First-principles data

crystal, symmetry, case, theory, remark, result
rutile-type O2Zr, -, "neutral point defect Vac_Zr, 24-atom simulation cell", r2SCAN+rVV10, -, net magnetic moment of the simulation cell (spin only) 4 Bohr magnetons; maximum site-projected spin moment 1.058 Bohr magnetons
phenacite-type Ge3N4, -, "neutral point defect Vac_N (site 2 of 2), 28-atom simulation cell", WC, doubtful, net magnetic moment of the simulation cell (spin only) 0.489 Bohr magnetons; maximum site-projected spin moment 0.081 Bohr magnetons
CoAgAl2, P4/mmm, "neutral Co-on-Ag antisite, under -2.4% of biaxial strain in the (001) plane (on the ordered crystal's own axes), 32-atom cell", revPBE, doubtful, net magnetic moment of the simulation cell (spin only) 2.495 Bohr magnetons
ScAl5N6, R3, "S substituting for N (site 4 of 4), 1 in 12", PW91, "doubtful: the moment doesn't fit the electron count, so bands are partly filled on this k-mesh", net magnetic moment of the simulation cell (spin only) 0.844 Bohr magnetons; maximum site-projected spin moment 0.175 Bohr magnetons
GaInO4Zn, R3m, "point defect Hg_Ga, 1 of 4 replaced", r²SCAN, -, net magnetic moment of the simulation cell (spin only) 0.999 Bohr magnetons; maximum site-projected spin moment 0.244 Bohr magnetons
MnPS3, C2/m, "point defect Zn_Mn, 1 of 6 replaced", rev-vdW-DF2, -, net magnetic moment of the simulation cell (spin only) 5 Bohr magnetons; maximum site-projected spin moment 4.177 Bohr magnetons
BaHfO2S, P4mm, "Fe substituting for Hf, 1 in 8", GGA-PBE, -, net magnetic moment of the simulation cell (spin only) 4 Bohr magnetons; maximum site-projected spin moment 3.065 Bohr magnetons
MgNbO6Ta, P-421m, "point defect Mo_Nb, 1 of 4 replaced", r²SCAN, -, net magnetic moment of the simulation cell (spin only) 1 Bohr magnetons
N5Sc4Y, R-3m, "point defect Si_N (site 2 of 3), 1 of 15 replaced", GGA-PBE, doubtful, net magnetic moment of the simulation cell (spin only) 0.224 Bohr magnetons; maximum site-projected spin moment 0.052 Bohr magnetons
BaO6SrTi2, P4/mmm, "neutral point defect Vac_O (site 1 of 3), 30-atom simulation cell", GGA-PBE, "doubtful: the moment doesn't fit the electron count, so bands are partly filled on this k-mesh", net magnetic moment of the simulation cell (spin only) 0.949 Bohr magnetons; maximum site-projected spin moment 0.115 Bohr magnetons
CdHgS2, R3m, "P substituting for S (next to 3 Cd and 1 Hg), 1 in 14", r²SCAN, doubtful, net magnetic moment of the simulation cell (spin only) 0.249 Bohr magnetons; maximum site-projected spin moment 0.044 Bohr magnetons
Mg4ZnO5, R-3m, "H substituting for O (site 3 of 3), 1 in 20", GGA-PBEsol, doubtful, net magnetic moment of the simulation cell (spin only) 0.245 Bohr magnetons; maximum site-projected spin moment 0.015 Bohr magnetons